Calculated properties

Crystal	Space group	Theory	Remark	ΔEf [eV atom⁻¹]
Au₄Ga₃Sb	I4/mmm	PET-OMat-S (machine-learned potential)	-	-0.1
C₉H₁₄Cl₆N₂O₄	P2₁	rVV10	-	-0.5
NaCu₇O₄	C2/m	rSCAN	doubtful: it includes the strain energy of another functional's geometry	-0.6
Ag₂Ga₃Sn	C2/m	DFT-PBEsol	-	0.0